Simulation summary

Within DFT (r2SCAN), Ru2Si on In2AsP(110) is found to have an interface energy of 0.948 J/m².
tetragonal AlInAs$_{2}$(100) [zincblende (110)] on rhombohedral Ba$_{3}$V$_{2}$O$_{8}$(0001) was studied in r2SCAN+rVV10 with HSE06 band edges, where its valence offset (film less substrate) equals 0.759 eV and its conduction offset (film less substrate) equals -3.18 eV.
Cu in contact with Ge(111) was studied in DFT (r2SCAN), where its interface energy equals 0.876 J/m².
The (01$\bar{1}$1) surface of V$_{4}$N [P3$_{1}$21] was studied in DFT (r2SCAN), where its surface energy equals 2.62 J/m2.
Ta(110) on AlF3(01−12) (rhombohedral trifluoride structure) was studied in r2SCAN+rVV10 (remark: this method failed a lab check: a work of adhesion's change between two substrates), where its work of separation equals 1.00 J/m², its work of adhesion (at most twice the metal's surface energy) equals 1.00 J/m² and its contact angle equals 130 degrees.
the cubic Nb$_{3}$Te(110)/orthorhombic CaTiO$_{3}$(100) interface was studied in r2SCAN+rVV10 (remark: this method failed a lab check: work of separation), where its work of separation equals 2.30 J/m².
In the lab, W2O5 (phase not stated) shows a formation enthalpy of -1410 kJ/mol, or -2.09 eV/atom (298 K). W$_{2}$O$_{5}$ [C2/c] was studied in DFT (r2SCAN), where its formation energy equals -2.18 eV/atom.
Within r2SCAN+rVV10, Ir(001) on HfO2(210) (polar orthorhombic hafnia structure) (remark: this method failed a lab check: a work of adhesion's change between two substrates) is found to have a work of separation of 2.05 J/m², a work of adhesion (at most twice the metal's surface energy) of 2.05 J/m² and a contact angle of 115 degrees.